Computed values

PET-OMat-S (machine-learned potential) gives the (001) surface of tetragonal Ti4TaC5 (#87) (film thickness 6.5 Å) a surface energy of 1.59 J/m2. r2SCAN gives In3Al3P5As (P1) a lattice constant a of 4.042 Å, a lattice constant b of 7.002 Å and a lattice constant c of 10.69 Å. PBEsol predicts that a neutral Hf vacancy defect (Vac_Hf) (6-fold site) in hexagonal Hf3C2Si (#194) (36 atoms per supercell, pure elements as reference) has a formation energy of 7.98 eV. r2SCAN+rVV10 gives tetragonal Cu5AuPt2 (#139) a density of states within about 0.4 eV of the Fermi level of 0.386 states/eV per atom.